DFT results

- Mg2La2Pd (I4/mmm), -1.5% biaxial strain in the (001) plane: r2SCAN meta-GGA out-of-plane strain normal to (001) 1.497 %
- Pb3SnSeTe3 (P4/mmm, #123), +3% biaxial strain in the (001) plane: r2SCAN meta-GGA out-of-plane strain normal to (001) -0.269 %
- HfCuSi2 (P4/nmm, #129), -1.2% biaxial strain in the (001) plane: r2SCAN meta-GGA out-of-plane strain normal to (001) 1.239 %
- Cs2MoOF5 (I4mm), -2.4% biaxial strain in the (001) plane: HSE06 hybrid DFT out-of-plane strain normal to (001) 2.547 %
- ordered GeS0.5Te0.5 (Cm, #8), +1% biaxial strain in the (001) plane: GGA-PBEsol out-of-plane strain normal to (001) -0.786 %
- ordered Mg0.5Cd0.5S (P-4m2, #115), -3.6% biaxial strain in the (001) plane: r2SCAN meta-GGA out-of-plane strain normal to (001) 5.052 %
- CdY2Ag (P4/mmm, #123), +2.4% biaxial strain in the (001) plane: r2SCAN meta-GGA out-of-plane strain normal to (001) -2.468 %
- TaNbWMo (I4/mmm), -1.5% biaxial strain in the (001) plane: r2SCAN meta-GGA out-of-plane strain normal to (001) 1.417 %
- AgAlSiS4 (I-4), +1% biaxial strain in the (001) plane: r2SCAN meta-GGA out-of-plane strain normal to (001) -1.290 %
- ordered MgS0.2Se0.8 (I4/mmm, #139), -0.75% biaxial strain in the (001) plane: r2SCAN meta-GGA out-of-plane strain normal to (001) 0.452 %
- ordered Hf1.5Ti0.5Pd (P4mm, #99), -0.8% biaxial strain in the (001) plane: r2SCAN meta-GGA out-of-plane strain normal to (001) 1.300 %
- AgInAt4 (I-4), +1.6% biaxial strain in the (001) plane: r2SCAN meta-GGA out-of-plane strain normal to (001) -1.793 %
- Si5C3Ge2 (I-4m2, #119), +1.6% biaxial strain in the (001) plane: GGA-PBEsol out-of-plane strain normal to (001) -1.611 %
- infinite-layer SrCuO2, +1.6% biaxial strain in the (001) plane: r2SCAN meta-GGA out-of-plane strain normal to (001) -0.819 %
- LaNi2As2 (I4/mmm), +0.75% biaxial strain in the (001) plane: r2SCAN meta-GGA out-of-plane strain normal to (001) -1.630 %
- Ta5Pd2 (I4/mmm, #139), +0.8% biaxial strain in the (001) plane: r2SCAN meta-GGA out-of-plane strain normal to (001) -0.951 %
- Cu2ZnSnS4 (P-42m), -2.4% biaxial strain in the (001) plane: r2SCAN meta-GGA out-of-plane strain normal to (001) 2.953 %
- SrCaS2 (P4/mmm), +3% biaxial strain in the (001) plane: r2SCAN meta-GGA out-of-plane strain normal to (001) -0.943 %
- Co4Al3Ge (P4/mmm), -2% biaxial strain in the (001) plane: GGA-PBEsol out-of-plane strain normal to (001) 2.352 %
- Hf3Si2 (P4/mbm, #127), +1% biaxial strain in the (001) plane: r2SCAN meta-GGA out-of-plane strain normal to (001) -1.091 %
- ScGaAl2N4 (P-42m, #111), +0.5% biaxial strain in the (001) plane: r2SCAN meta-GGA out-of-plane strain normal to (001) -0.613 %
- La2FeAlO6 (I4/m, #87), -1.5% biaxial strain in the (001) plane: HSE06 hybrid DFT (remark: not the ground state) out-of-plane strain normal to (001) 1.193 %
- velikite (Cu2HgSnS4), -0.75% biaxial strain in the (001) plane: r2SCAN meta-GGA out-of-plane strain normal to (001) 1.025 %
- MgCd2HgS4 (I-42m, #121), -1% biaxial strain in the (001) plane: r2SCAN meta-GGA out-of-plane strain normal to (001) 1.442 %
- CsRb2ReO4 (I-4), +1.6% biaxial strain in the (001) plane: r2SCAN meta-GGA out-of-plane strain normal to (001) -2.532 %
- HfSiO4 (I41/amd), -1.5% biaxial strain in the (001) plane: r2SCAN meta-GGA out-of-plane strain normal to (001) 0.999 %
- Cu2ScAlSe4 (I-42m, #121), +1% biaxial strain in the (001) plane: r2SCAN meta-GGA out-of-plane strain normal to (001) -1.447 %
- TaNb2Mo5 (I4/mmm, #139), -1.5% biaxial strain in the (001) plane: r2SCAN meta-GGA out-of-plane strain normal to (001) 1.132 %
- Ca4Pt2FeNiN2 (I4/mmm), +0.8% biaxial strain in the (001) plane: r2SCAN meta-GGA out-of-plane strain normal to (001) -0.259 %
- NaTbO2 (I41/amd, #141), +1% biaxial strain in the (001) plane: GGA-PBEsol out-of-plane strain normal to (001) -1.160 %
- AgIn3Sb2Te2 (P-4m2), +3% biaxial strain in the (001) plane: r2SCAN meta-GGA out-of-plane strain normal to (001) -3.751 %
- NaAgAl2S4 (I-4), +1% biaxial strain in the (001) plane: HSE06 hybrid DFT out-of-plane strain normal to (001) -1.671 %